## Fe<sub>4</sub>Ni<sub>15</sub>Pt (P4/mmm)
r2SCAN meta-GGA results
(ρλ)_max (worst transport axis): 12.8 ×10⁻¹⁶ Ω m²
current spin polarization: 72 %

## La<sub>2</sub>Pt<sub>4</sub>CuP<sub>3</sub> (P-4m2)
r2SCAN meta-GGA results
(ρλ)_max (worst transport axis): 52.5 ×10⁻¹⁶ Ω m²

## SrAg<sub>2</sub>Zn (Cmcm)
r2SCAN meta-GGA results
(ρλ)_max (worst transport axis): 21.5 ×10⁻¹⁶ Ω m²

## Hf<sub>3</sub>CN<sub>2</sub> (Immm)
r2SCAN meta-GGA results
(ρλ)_max (worst transport axis): 12.0 ×10⁻¹⁶ Ω m²

## Sc<sub>3</sub>MgC (P6<sub>3</sub>/mmc)
r2SCAN meta-GGA results
(ρλ)_max (worst transport axis): 60.4 ×10⁻¹⁶ Ω m²
current spin polarization: -53 %

## uranium oxytelluride (UOTe) (P4/nmm)
r2SCAN meta-GGA results
(ρλ)_max (worst transport axis): 205 ×10⁻¹⁶ Ω m²
current spin polarization: 35 %

## TiNb5Ru10B4 (P4/m)
r2SCAN meta-GGA results
(ρλ)_max (worst transport axis): 74.0 ×10⁻¹⁶ Ω m²

## Ca<sub>2</sub>RuAuN (P4/mmm)
r2SCAN meta-GGA results
(ρλ)_max (worst transport axis): 38.6 ×10⁻¹⁶ Ω m²

## HfNiC (P-62m)
r2SCAN meta-GGA results
(ρλ)_max (worst transport axis): 90.3 ×10⁻¹⁶ Ω m²

## Sr<sub>2</sub>LaAg<sub>3</sub> (Cmmm)
r2SCAN meta-GGA results
(ρλ)_max (worst transport axis): 23.0 ×10⁻¹⁶ Ω m²

## Sc<sub>8</sub>Co<sub>2</sub>Ru (C2/m)
r2SCAN meta-GGA results
(ρλ)_max (worst transport axis): 32.6 ×10⁻¹⁶ Ω m²

## La2Rh2Sb (P4/mbm)
r2SCAN meta-GGA results
(ρλ)_max (worst transport axis): 24.4 ×10⁻¹⁶ Ω m²

## Sc<sub>2</sub>NiPd<sub>5</sub> (Pbam)
r2SCAN meta-GGA results
(ρλ)_max (worst transport axis): 17.5 ×10⁻¹⁶ Ω m²
current spin polarization: 15 %

## Ca<sub>4</sub>Pt<sub>2</sub>Zn<sub>3</sub> (C2/m)
r2SCAN meta-GGA results
(ρλ)_max (worst transport axis): 30.5 ×10⁻¹⁶ Ω m²

## α-molybdenum diboride (P6/mmm)
r2SCAN meta-GGA results
(ρλ)_max (worst transport axis): 5.51 ×10⁻¹⁶ Ω m²

## Co<sub>2</sub>MoAl (P4/mmm)
r2SCAN meta-GGA results
(ρλ)_max (worst transport axis): 18.8 ×10⁻¹⁶ Ω m²

## tantalum ditelluride (TaTe<sub>2</sub>) (R-3m)
r2SCAN+rVV10 results
(ρλ)_max (worst transport axis): 49.3 ×10⁻¹⁶ Ω m²

## Cu<sub>7</sub>Au<sub>3</sub>Al<sub>4</sub> (C2/m)
r2SCAN meta-GGA results
(ρλ)_max (worst transport axis): 11.6 ×10⁻¹⁶ Ω m²

## BaPdCuSi (R3m)
r2SCAN meta-GGA results
(ρλ)_max (worst transport axis): 135 ×10⁻¹⁶ Ω m²

## Y4PdS2 (Cmcm)
r2SCAN meta-GGA results
(ρλ)_max (worst transport axis): 61.2 ×10⁻¹⁶ Ω m²
current spin polarization: -16 %

## Sc<sub>4</sub>CoPd<sub>2</sub> (R-3m)
r2SCAN meta-GGA results
(ρλ)_max (worst transport axis): 20.2 ×10⁻¹⁶ Ω m²

## CaLaNi<sub>2</sub>P<sub>2</sub> (P-3m1)
r2SCAN meta-GGA results
(ρλ)_max (worst transport axis): 365 ×10⁻¹⁶ Ω m²

## AuSb<sub>2</sub>Se (Pmmm)
r2SCAN meta-GGA results
(ρλ)_max (worst transport axis): 10.8 ×10⁻¹⁶ Ω m²

## SrPd<sub>11</sub>Si (C2/m)
r2SCAN meta-GGA results
(ρλ)_max (worst transport axis): 18.8 ×10⁻¹⁶ Ω m²